Calculated properties

* Mg-Pd-In-Sn compound MgPdInSn [P3m1]: DFT (r2SCAN) in-plane ρλ product 13.40 10⁻¹⁶ Ω m², ρλ along the c-axis 18.53 10⁻¹⁶ Ω m²
* Cs2LiAg3F6 [C2]: DFT-PBEsol (remark: doubtful) average high-frequency dielectric constant 3.117, zero-frequency electronic refractive index (directional average) 1.766